Task: estimate the HISS+SOC result for SrW2O6 (space group C2/m, No. 12).
Answer: bulk modulus 118 GPa

Task: estimate the DFT (PBEsol) result for Fe6CoNi3 (space group Amm2, No. 38).
Answer: bulk modulus 190 GPa

Q: What does HSE06 hybrid DFT give for Y2PtCu (space group P4/mmm, No. 123)?
A: The bulk modulus is 92 GPa.

Q: What does HSE06 hybrid DFT give for TiNbRu4Rh2Al4 (space group C2/m, No. 12)?
A: The bulk modulus is 235 GPa.

Q: What does DFT (PBEsol) give for MgBeZn4Se2Te4 (space group Cm, No. 8)?
A: The bulk modulus is 52 GPa.

Task: estimate the DFT (PBEsol) result for TaNbVN3 (space group P-6).
Answer: bulk modulus 304 GPa

Q: What does DFT (PBEsol) give for Ga2Al3P2N3 (space group R3m, No. 160)?
A: The bulk modulus is 123 GPa.

Task: estimate the DFT (PBEsol) result for TiWSi2C4 (space group P3m1, No. 156).
Answer: bulk modulus 210 GPa

Task: estimate the SevenNet-l3i5+D3(BJ) (machine-learned potential) result for KRb3Pd2O4 (space group Cm).
Answer: bulk modulus 54 GPa

Q: What does DFT (PBEsol) give for SnGe7C2 (space group I-4m2, No. 119)?
A: The bulk modulus is 83 GPa.

Q: What does DFT (PBEsol) give for Hf2SnSiO8 (space group I-4m2, No. 119)?
A: The bulk modulus is 212 GPa.

Q: What does DFT-LDA give for MgZrIrIn (space group F-43m)?
A: The bulk modulus is 152 GPa.

Q: What does DFT (PBEsol) give for MgZrCuAg (space group F-43m)?
A: The bulk modulus is 107 GPa.

Q: What does HSE12s give for CrMoRu (space group Imma, No. 74)?
A: The bulk modulus is 287 GPa.

Task: estimate the MACE-MPA-0 (machine-learned potential) result for NbRu2Ni (space group P4/mmm, No. 123).
Answer: bulk modulus 257 GPa

Task: estimate the DFT (PBEsol) result for BaInP (space group P3m1, No. 156).
Answer: bulk modulus 38 GPa